First-principles data

r2SCAN Berry phase and orbital centroids run on C_B(-1,0) C_B(-1,1) C_B(0,0) C_B(0,1) C_N(-1,-1) C_N(-1,0) C_N(0,-1) C_N(0,0) defect complex in hBN at strain ε = (+2%, +2%) finished: Δμ = 4.75 D